{"formula": "Σ9 (114)[1-10] symmetric tilt grain boundary in rock-salt TaC", "xc": "PBEsol + Landauer transport", "remark": "the same calculation in r2SCAN missed its lab check on pure metals' clean boundaries", "specific resistance [fΩ m²]": 1.72, "mean electron reflection probability [%]": 63.9, "Landauer conductance per area [×10¹⁵ S/m²]": 0.3728}
{"formula": "a free-standing (001) film of 2 cation layers cut from antipolar orthorhombic (Pbca) Hf0.5Zr0.5O2", "case": "indexed on a 10.0 × 5.2 × 5.1 Å cell, Hf and Zr in alternate planes, bare", "xc": "r²SCAN+rVV10", "remark": "not checked against measurements; the film left that phase as it relaxed, and what it became depends on the search", "effective coordination number in cation layer 1 (counted from the face with the higher vacuum level)": 4.7, "effective coordination number in cation layer 2 (counted from the face with the higher vacuum level)": 4.8}
{"formula": "asymmetric 77° grain boundary (3 -1 0)/(1 1 0) in δ-Ni2Si", "xc": "r2SCAN", "remark": "may depend on the cell's size", "radius of the largest interstitial hole, to the nearest nucleus [Å]": 1.92}
{"formula": "MoSi2", "sg": "I4/mmm", "case": "antisite disorder, long-range order parameter 0.90, where 1 is ordered and 0 random", "xc": "PBEsol", "remark": "run without spin, though such a defect may be magnetic", "density of states at the Fermi level [states/(eV atom)]": 0.24, "energy above the perfect crystal [eV/atom]": 0.156}
{"formula": "magnesium- and titanium-codoped wurtzite AlN, with 16.7% and 16.7% of cation sites occupied, respectively", "case": "(0001)-oriented film at +2% biaxial strain, single Al₃₂Mg₈Ti₈N₄₈ special quasirandom structure, monodomain", "xc": "r2SCAN", "remark": "the same calculation in r2SCAN+rVV10 missed its lab check", "piezoelectric constant d33,f of a clamped film (along its normal) [pm/V]": 12.74}
{"formula": "interstitial Ru in organosilicate glass (SiCOH) with CH₂ making up a quarter of the inter-silicon bridges", "case": "net charge -1, Fermi energy at midgap, cell average over ground-state sites", "xc": "HSE06 on r²SCAN geometries", "remark": "not checked against measurements; the glass is a bond-switching model", "solution energy (against a free Ru atom) [eV]": 0.08}
{"formula": "CH2C adsorbed on Ir(111) precovered with 3.9 I per nm²", "case": "1.03 nm² cell", "xc": "r²SCAN+rVV10//rev-vdW-DF2", "remark": "the same calculation in rev-vdW-DF2 missed its lab check on clean surfaces", "formation energy (against CH4(g) and H2(g)) [eV]": 1.85, "change in adsorption energy from the clean surface (positive if weaker) [eV]": 0.44}
{"formula": "tin segregated at the Cu(111)∥N-terminated wz-AlN(0001̄) coincidence interface", "case": "Γ = 1/0.72 atoms/nm², 13:9 interface supercell, twisted by 13.9°, AlN lattice strained -2.2% and -2.2%", "xc": "r2SCAN", "remark": "this method missed its lab check; an idealized interface, with no sites tried inside the AlN; the fracture surfaces are metastable; the conductor would break within itself first", "Rice-Wang change in the work of separation per solute atom (negative if embrittling) (solute on the Cu fracture surface) [eV]": -1.08, "change in the work of separation per area (solute on the Cu fracture surface) [J/m²]": -0.24}
{"formula": "Ru", "sg": "P6₃/mmc, #194", "case": "chlorine interstitial defect", "xc": "PBEsol + defect scattering theory", "residual resistivity in the dilute limit (averaged over directions) [μΩ cm per at.%]": 9.01}
{"formula": "CaTiO₃ (perovskite, 8 f.u. cell, 4 La in place of Ca, 4 Ga in place of Ti)", "case": "single stress-free SQS cell, P1", "xc": "r²SCAN+rVV10", "remark": "not checked against measurements", "effective coordination number of La": 8.6, "largest displacement of La from its ideal site [Å]": 0.19, "mean bond length of Ti [Å]": 1.949, "shortest bond of Ti [Å]": 1.875, "effective coordination number of Ti": 5.9, "largest displacement of Ti from its ideal site [Å]": 0.07}
{"formula": "lanthanum-doped wurtzite Al₀.₆₇Sc₀.₃₃N (16.7% of cation sites)", "case": "(0001) film, +1% epitaxial strain, one Al₂₄Sc₁₆La₈N₄₈ SQS supercell", "xc": "r²SCAN+rVV10", "effective coordination number of Al": 3.9, "mean bond length of Al [Å]": 1.927, "effective coordination number of Sc": 4.1, "mean bond length of Sc [Å]": 2.120, "effective coordination number of La": 4.2, "mean bond length of La [Å]": 2.385}
{"formula": "hydroxylated α-Al₂O₃(0001) (15.3 bridging OH/nm²)", "case": "C atom (in C2H6Al; bonded to 3 H and Al; C-Al 1.99 Å) of the adsorbed product of the step O-SiMe3* + Al2Me6 → O-Al2Me5* + SiMe4 (earlier: SiMe3(NMe2) binds at O-H and loses NMe2 as HNMe2), areal coverage of 0.73 per square nanometer", "xc": "HSE06 ΔSCF on r²SCAN+rVV10 geometries", "remark": "its lab check passed, but had no case like this; the product may have lower forms", "core-level C 1s binding energy (from the vacuum level of the adsorbate-free surface, calibrated to one measured line) [eV]": 287.71}
{"formula": "P63mc phase of GaN incorporating 1.2×10²¹ Ge atoms per cm³ in place of 2.78% of its N atoms", "case": "periodically repeated neutral dopants, lattice constants fixed at the undoped r2SCAN values, no SOC", "xc": "LAK on r²SCAN geometries", "remark": "not checked against measurements; the valence band edge is ill-defined", "shift on doping of the lowest level into which the valence band edge splits (majority spin) [eV]": -0.132, "spectral weight of the lowest level into which the valence band edge splits (majority spin) [%]": 75, "shift on doping of the second-lowest level into which the valence band edge splits (majority spin) [eV]": 1.066, "spectral weight of the second-lowest level into which the valence band edge splits (majority spin) [%]": 18}
{"formula": "α-cristobalite SiO2(101) with 4.9 single silanols per nm²", "case": "etch step (*O)3SiF + COF2(g) → (*O)2SiF2 + *OCOF (COF2 breaking the Si-O back bond), 1.63 nm² cell", "xc": "transition-state theory on HSE06-D3(BJ)//r²SCAN+rVV10", "remark": "r2SCAN+rVV10 missed its lab check on barriers", "log10 of the rate of crossing the barrier in s⁻¹ (from the gas at 1 Torr, per free site, 25 °C)": -28.5, "log10 of the rate of crossing the barrier in s⁻¹ (from the gas at 1 Torr, per free site, 250 °C)": -16.0, "log10 of the rate of crossing the barrier in s⁻¹ (from the gas at 1 Torr, per free site, 600 °C)": -9.1, "log10 of the rate constant of crossing the barrier in s⁻¹ (from the adsorbed state, 25 °C)": -23.9, "log10 of the rate constant of crossing the barrier in s⁻¹ (from the adsorbed state, 250 °C)": -8.8, "log10 of the rate constant of crossing the barrier in s⁻¹ (from the adsorbed state, 600 °C)": -0.7}
{"formula": "reaction SiH₂(OH)-Si(OH)₃ + HF₂⁻ (Si-Si cleavage, aqueous, Si cluster model)", "case": "extra explicit waters: 3, etchant: 1 M, mechanism: associative, path: alternative to the lowest found", "xc": "DLPNO-CCSD(T)/CBS//B3LYP-D4 plus ωB97M-V/SMD solvation", "remark": "this method missed its lab check", "Gibbs energy barrier at 25 °C (largest rise from the reactants or any minimum reached first) [kJ/mol]": 92.1}
{"formula": "wurtzite AlN with Ca on 8.33% of the cation sites and Zr on 8.33% of the cation sites", "case": "(0001) film at -1% biaxial strain, one quasi-random Al40Ca4Zr4N48 cell", "xc": "r²SCAN+rVV10", "density [g/cm³]": 3.548, "effective polar phonon frequency (perpendicular to c) [cm-1]": 622, "effective polar phonon frequency (along c) [cm-1]": 548}
{"formula": "amorphous multicomponent oxide with In, Ga and Zn cations in a mole ratio of 2:1:1", "case": "13 O atoms (those within 4 Å of the defect) at an O vacancy (charge 0; the missing O was bonded to 3 In and 1 Zn; nearest metals Zn at 1.7 Å, In at 1.8 Å, In at 2.2 Å, In at 2.6 Å and Zn at 3.5 Å)", "xc": "r2SCAN", "remark": "not checked against measurements; a learned potential made the glass", "mean initial-state O 1s binding-energy shift (relative to the same atoms without the defect) [eV]": 0.05}
{"formula": "hydroxylated hexagonal La2O3(0001), with 10.0 OH per nm²", "case": "HfCl4 adsorbed, 1.20 nm² cell", "xc": "transition-state theory on r²SCAN+rVV10", "remark": "not checked against measurements; includes a rearrangement of the surface; the slab has a lower form; the surface has many forms, and lower ones may exist", "Arrhenius activation energy of molecular desorption (250 °C) [eV]": 3.82, "log10 of the prefactor of molecular desorption in s⁻¹ (250 °C)": 19.0, "log10 of the rate constant of molecular desorption in s⁻¹ (150 °C)": -26.5, "log10 of the rate constant of molecular desorption in s⁻¹ (250 °C)": -17.8, "log10 of the rate constant of molecular desorption in s⁻¹ (350 °C)": -11.9, "log10 of the rate constant of molecular desorption in s⁻¹ (450 °C)": -7.7}
{"formula": "Al2O3 on cation-terminated In0.5Ga0.5As(001)", "case": "O atom (bonded to 2 Al at 1.73 to 1.83 Å with an angle of 131°; 4.6 Å from the defect's centre; 2.7 Å into the amorphous Al2O3 from the interface) at an As vacancy (charge +3; 1.9 Å into the In0.5Ga0.5As from the interface) in a stack", "xc": "HSE06 ΔSCF", "remark": "atoms' shifts narrowly missed their lab check; one small model of the interface; the alloy is an ordered stand-in; includes a wider rearrangement of the stack; a bond of the stack has broken; not converged with the cell's size", "core-level O 1s binding-energy shift (relative to the same atom without the defect) [eV]": 0.67}
{"formula": "amorphous In-Ga oxide (In:Ga = 2:1)", "case": "O atom (bonded to 3 In and 1 Ga at 1.95 to 2.39 Å), defect-free, quenched sample 2", "xc": "r²SCAN with semicore states", "remark": "such values missed their lab check; a learned potential made the glass", "quadrupole coupling C_Q of ¹⁷O [MHz]": 2.62}
{"formula": "amorphous In-Zn oxide (In:Zn = 1:3)", "case": "O atom (neighbours In at 2.08 Å (which has 5 O), Zn at 2.12 Å (5 O), Zn at 2.15 Å (4 O), In at 2.21 Å (5 O); 2.87 Å from the defect) at an O vacancy (charge +2; the missing O was bonded to 2 In and 2 Zn; nearest metals In at 1.6 Å, Zn at 2.8 Å, In at 2.8 Å, Zn at 3.2 Å and Zn at 3.2 Å)", "xc": "r²SCAN ΔSCF", "remark": "not checked against measurements; a learned potential made the glass; includes a lasting rearrangement of the glass; without the cell's charged background, about 0.2 eV higher per unit of positive charge", "core-level O 1s binding-energy shift (relative to its element's mean in the defect-free film) [eV]": 0.26}
{"formula": "one Ni atom on a perfect, vacancy-free 1T-SnS₂ ML sheet (freestanding)", "xc": "RPBE on r²SCAN+rVV10 geometries", "remark": "the same calculation in r2SCAN+rVV10 missed its lab check", "binding energy (at its deepest site, against the free atom, positive if bound) [eV]": 3.80, "energy relative to the free atom (at the transition state for passing through) [eV]": -1.63}
{"formula": "isolated neutral Ca–Se diatomic system", "case": "lowest-energy state found, with respect to the isolated atoms", "xc": "scalar-relativistic MP2", "remark": "not checked against measurements; less sure, as one determinant describes the pair poorly", "interaction energy (1.3 Å apart) [eV]": 35.53}
{"formula": "organosilicate glass (SiCOH) with CH2 as a quarter of its bridges (modelled as Si32C16O48H32)", "case": "reaction Si-O + HF → Si-F + H-O of one molecule with one Si-O bond, at one 1.63 Å bond picked as typical, with the attacked Si bonded to 4 O, and the leaving O to 2 Si at an angle of 144° to the bond, with the molecule beside it, before it reacts", "xc": "r²SCAN+rVV10", "remark": "the glass is a bond-switching model", "distance from the attacked Si to the leaving O [Å]": 1.65, "distance from the attacked Si to the molecule's F [Å]": 3.59, "distance from the molecule's F to the transferred H [Å]": 0.95, "distance from the leaving O to the transferred H [Å]": 1.68}
{"formula": "amorphous In-Zn-O with In:Zn = 1:1", "case": "Zn atom (neighbours O at 1.92, 1.98, 1.98 and 2.02 Å; nearest metal Zn at 3.06 Å; 4.19 Å from the defect) at interstitial H (charge 0; as H on metal; nearest metals Zn at 1.7 Å, In at 2.1 Å, In at 2.4 Å, In at 3.0 Å and In at 3.3 Å)", "xc": "LAK on r²SCAN geometries", "remark": "a learned potential made the glass; the structure isn't a minimum in HSE06; this form is never the stable one in HSE06", "net s spin on the atom (in its PAW sphere) [electrons]": -0.002, "net p spin on the atom (in its PAW sphere) [electrons]": 0.000, "net d spin on the atom (in its PAW sphere) [electrons]": 0.014}
{"formula": "excess Ga atom in non-crystalline Si₃N₄", "case": "q = +1, ensemble mean over amorphous models, lowest-energy site in each", "xc": "r2SCAN", "remark": "this method missed its lab check; a learned potential made the glass; the guest binds to a flaw of the glass in some cells", "distance from Ga to its nearest atom [Å]": 1.99}
{"formula": "the gas-phase dissociation GaCl3(PMe3)⁻ → GaCl2(PMe3) + Cl⁻", "xc": "ωB97M-V//ωB97X-D3(BJ)", "remark": "not checked against measurements", "dissociation energy at 0 K [eV]": 1.51}
{"formula": "klockmannite CuSe", "sg": "P63/mmc", "case": "r2SCAN structure", "xc": "r²SCAN + Boltzmann transport with a constant mean free path", "remark": "this method missed its lab check; so anisotropic that a polycrystal's value can lie far from the mean", "ordinary weak-field Hall coefficient at 295 K (negative if electron-like) (field along a) [×10⁻¹⁰ m³/C]": 4.81, "ordinary weak-field Hall coefficient at 295 K (negative if electron-like) (field along c) [×10⁻¹⁰ m³/C]": 7.78, "ordinary weak-field Hall coefficient at 295 K (negative if electron-like) (averaged over directions) [×10⁻¹⁰ m³/C]": 5.80}
{"formula": "amorphous InGaZnO₄ cooled from the melt at 270 K/ps", "case": "Ga atom (with a share of the trapped electrons; neighbours O at 1.89, 1.93 and 1.98 Å; nearest metal Zn at 2.56 Å; 1.68 Å from the defect) at an O vacancy (charge 0; the missing O was bonded to 1 In, 1 Ga and 2 Zn; nearest metals Zn at 1.7 Å, Zn at 1.7 Å, Ga at 1.7 Å, In at 2.4 Å and In at 3.4 Å)", "xc": "r2SCAN", "remark": "a learned potential made the glass; includes a lasting rearrangement of the glass", "gain of s electrons in the atom's sphere (relative to the same atom without the defect)": 0.10}
{"formula": "non-crystalline Si₃N₄ with 4.3 surface NH₂ and 4.3 surface NH per square nanometer", "case": "reaction N-H* + HfCp(OMe)3 → N-Hf(C5H5)(OMe)2* + MeOH (HfCp(OMe)3 = (cyclopentadienyl)trimethoxohafnium) at a full inhibitor layer of acetylacetone (enol) (bound by Hacac + NH2* → C5H7O2* + NH3; 3.4 per nm²), supercell area 1.16 nm², p_gas = 10 Pa", "xc": "transition-state theory on r²SCAN+rVV10", "remark": "not checked against measurements; from a constrained structure, not a true saddle; its edge-sharing tetrahedra may be unusually reactive; one patch of a glass that a learned potential made; the slab has a lower form; with estimated vibrations", "log10 of the prefactor of the reaction from the adsorbed state in s⁻¹ (250 °C)": 9.0, "log10 of the rate constant of the reaction from the adsorbed state in s⁻¹ (250 °C)": -32.9}
{"formula": "gas-phase ion-pair formation e⁻ + Si(OH)3(OMe) → Si(OH)3⁺ + OCH3⁻ + e⁻", "xc": "CCSD(T)//ωB97X-D3(BJ)", "remark": "not checked against measurements", "thermochemical threshold energy at 0 K [eV]": 10.56}
{"formula": "reaction AlH3(N(CH3)3)* → AlH2(N(CH3)3)* + H* on Al/Ni-terminated NiAl(110) precovered with 6.4 Cl per nm²", "case": "0.94 nm² surface supercell", "xc": "optB88-vdW//rev-vdW-DF2", "remark": "the same calculation in rev-vdW-DF2 missed its lab check on clean surfaces' barriers; the layer rearranges into a higher form than its reference, and a lower one may exist; the search may have missed a lower arrangement of the layer", "activation barrier from the adsorbed reactant [eV]": 0.32, "energy of the transition state relative to the gas-phase reactant [eV]": -2.36, "energy of the transition state less that on the clean surface, both relative to the gas [eV]": -0.64}